Simulation summary

We ran DFT (PBE) on Ta5C2S4 (space group P3m1, #156) and found that its mean atomic volume is 17.8 Å^3/atom.